{"compound": "amorphous InGaZnO_x (In/Ga/Zn molar ratio 2/3/1)", "system": "In atom (bonded to 6 O and 1 H; to 6 O without the defect; 2.32 Å from the defect) at interstitial H (charge -1; as H on metal; nearest metals Zn at 1.7 Å, Ga at 2.0 Å, In at 2.2 Å, In at 2.3 Å and Zn at 2.9 Å)", "method": "LAK on r2SCAN geometries", "remark": "such values missed their lab check, which had only other elements; a learned potential made the glass; usually not the lowest form at this charge", "C_Q(¹¹⁵In) [MHz]": -273}
{"compound": "indium gallium oxide (amorphous, 2 In per 1 Ga)", "system": "In atom (neighbours O at 2.20, 2.22, 2.29, 2.31 and 2.38 Å; H at 1.90 Å; nearest metal Ga at 3.31 Å; 1.9 Å from the defect) at an O vacancy holding one H (charge +1; as H on metal; the missing O was bonded to 4 In; nearest metals In at 2.2 Å, In at 2.2 Å, In at 2.4 Å, In at 2.6 Å and In at 3.6 Å)", "method": "r2SCAN meta-GGA", "remark": "such values missed their lab check, which had only other elements; a learned potential made the glass", "C_Q(¹¹⁵In) [MHz]": -72, "η (EFG)": 0.84}
{"compound": "amorphous In-Zn oxide (In:Zn = 5:1)", "system": "In atom (bonded to 5 O; 2.85 Å from the defect) at an O vacancy holding one H (charge -1; as H on metal; the missing O was bonded to 4 In; nearest metals In at 1.7 Å, In at 2.4 Å, In at 2.4 Å, In at 2.8 Å and Zn at 3.4 Å)", "method": "r2SCAN meta-GGA", "remark": "such values missed their lab check, which had only other elements; a learned potential made the glass; metals trap two of the electrons, and in HSE06 such forms are almost never as stable as charge +1", "C_Q(¹¹⁵In) [MHz]": -314, "η (EFG)": 0.38}
{"compound": "indium zinc oxide (amorphous, 2 In per 1 Zn)", "system": "In atom (with a share of the trapped electrons; neighbours O at 2.11, 2.13, 2.13 and 2.23 Å; nearest metal In at 3.07 Å; 2.0 Å from the defect) at an O vacancy (charge 0; the missing O was bonded to 3 In; nearest metals In at 1.6 Å, In at 2.0 Å, In at 2.1 Å, Zn at 3.6 Å and Zn at 3.6 Å)", "method": "HSE06 on r2SCAN geometries", "remark": "such values missed their lab check, which had only other elements; a learned potential made the glass", "C_Q(¹¹⁵In) [MHz]": -117, "η (EFG)": 0.46}
{"compound": "amorphous In-Ga oxide (In:Ga = 3:1)", "system": "In atom (bonded to 5 O; to 6 O without the defect; 2.33 Å from the defect) at an O vacancy (charge +2; the missing O was bonded to 3 In and 1 Ga; nearest metals In at 2.2 Å, Ga at 2.2 Å, In at 2.3 Å, In at 2.5 Å and In at 3.3 Å)", "method": "HSE06 on r2SCAN geometries", "remark": "such values missed their lab check, which had only other elements; a learned potential made the glass; the structure isn't a minimum in HSE06; the sign means little, as η is near 1", "C_Q(¹¹⁵In) [MHz]": -188}